Calculated properties

Within MACE-MPA-0 (machine-learned potential), TeSO4 (Ima2, orthorhombic) is found to have a lowest optical phonon frequency at Γ (imaginary shown as negative) of 42.99 cm-1.

Within rVV10, Ti2VSn2S10 (titanium vanadium tin sulfide) (C2/m, monoclinic) is found to have a lowest optical phonon frequency at Γ (imaginary shown as negative) of 21.87 cm-1.

CuSn2GaO4 (C2/m) was studied in PBEsol, where its lowest optical phonon frequency at Γ (imaginary shown as negative) equals 82.66 cm-1.

Within PBEsol, In5NP2As2 (Cm, monoclinic) is found to have a lowest optical phonon frequency at Γ (imaginary shown as negative) of 44.86 cm-1.

the Ag-Al compound Ag7Al3 (Pmm2, orthorhombic) was studied in PET-MAD-S 1.6 (machine-learned potential), where its lowest optical phonon frequency at Γ (imaginary shown as negative) equals 28.23 cm-1.

Within PBEsol, LiBaInCl6 (lithium barium indium chloride) (P312, trigonal) is found to have a lowest optical phonon frequency at Γ (imaginary shown as negative) of 40.09 cm-1.

AgZnGaS3 (silver zinc gallium sulfide) (Cm, monoclinic) was studied in PBEsol, where its lowest optical phonon frequency at Γ (imaginary shown as negative) equals 45.88 cm-1.

Within PET-OMat-S (machine-learned potential), CaNi2SiAs (I4mm, tetragonal) is found to have a lowest optical phonon frequency at Γ (imaginary shown as negative) of 109.1 cm-1.

CrCoPt2 (I4/mmm) was studied in SevenNet-0 (machine-learned potential) (remark: not the ground state), where its lowest optical phonon frequency at Γ (imaginary shown as negative) equals 77.11 cm-1.

Within MACE-MPA-0 (machine-learned potential), the Co-Cu compound CoCu8 (I4/mmm, tetragonal) is found to have a lowest optical phonon frequency at Γ (imaginary shown as negative) of 134.3 cm-1.

the V-W compound V4W5 (C2/m, monoclinic) was studied in PBEsol, where its lowest optical phonon frequency at Γ (imaginary shown as negative) equals 114.2 cm-1.

the Rh-Ni-Cu compound RhNiCu4 (P4/mmm, tetragonal) was studied in r2SCAN, where its lowest optical phonon frequency at Γ (imaginary shown as negative) equals 86.48 cm-1.

Ta2Ni2GeSi (Pmc21) was studied in PBEsol, where its lowest optical phonon frequency at Γ (imaginary shown as negative) equals 77.70 cm-1.

Within PET-OMat-S (machine-learned potential), Au3Sn2Ge2 (gold tin germanide) (C2/m, monoclinic) is found to have a lowest optical phonon frequency at Γ (imaginary shown as negative) of 28.32 cm-1.

Within PBEsol, TaRuSi (Pnma) is found to have a lowest optical phonon frequency at Γ (imaginary shown as negative) of 94.58 cm-1.

Sc2SnN (P63/mmc) was studied in PBEsol, where its lowest optical phonon frequency at Γ (imaginary shown as negative) equals 64.06 cm-1.

GaAl4AsSb4 (Imm2) was studied in PBEsol, where its lowest optical phonon frequency at Γ (imaginary shown as negative) equals 52.23 cm-1.

the Mg-In-Al compound Mg5In6Al (Immm, orthorhombic) was studied in PBEsol, where its lowest optical phonon frequency at Γ (imaginary shown as negative) equals 51.31 cm-1.

the V-Pt-Ni compound VPt5Ni6 (Immm, orthorhombic) was studied in PET-OMat-S (machine-learned potential), where its lowest optical phonon frequency at Γ (imaginary shown as negative) equals 88.90 cm-1.

Within MACE-MPA-0 (machine-learned potential), the Ba-Sr-In compound BaSrIn (F-43m, cubic) is found to have a lowest optical phonon frequency at Γ (imaginary shown as negative) of 64.92 cm-1.

Within PBEsol, BeZn4Se3Te2 (Imm2, orthorhombic) is found to have a lowest optical phonon frequency at Γ (imaginary shown as negative) of 44.82 cm-1.

WTi2VO8 (Cmmm) was studied in MACE-MPA-0 (machine-learned potential) (remark: not the ground state), where its lowest optical phonon frequency at Γ (imaginary shown as negative) equals -50.82 cm-1.

Within PBEsol, CaO3 (calcium oxide) (Aea2, orthorhombic) is found to have a lowest optical phonon frequency at Γ (imaginary shown as negative) of 88.64 cm-1, an average high-frequency dielectric constant of 3.279 and a direction-averaged n(0) of 1.811.

Within Stillinger-Weber (force field), HgZn4SeTe4 (Cm, monoclinic) is found to have a lowest optical phonon frequency at Γ (imaginary shown as negative) of 41.59 cm-1.